Calculated properties

DFT-PBEsol run on ruthenium aluminide (RuAl) (Pm-3m), random distribution of S on the Al sublattice, 11.8 per 100 lattice sites, or 24% of the Al sites finished: typical distance from S to the nearest S = 3.21 Å, typical distance from S to the nearest Al = 2.84 Å, typical distance from S to the nearest Ru = 2.32 Å, typical distance from Al to the nearest Al = 2.87 Å, typical distance from Al to the nearest Ru = 2.51 Å, typical distance from Ru to the nearest Ru = 2.86 Å